Computed values

α-cristobalite SiO2(101) with 4.9 single silanols per nm², reaction O-H* + SiMe2(NMe2)2 → O-SiMe2(NMe2)* + HNMe2 (first ligand exchange), 1.63 nm² cell
functional: HSE06-D3(BJ)//r2SCAN+rVV10
remark: not checked against measurements; includes a rearrangement after desorption; the by-product is still bonded
desorption energy of the gaseous product: -0.64 eV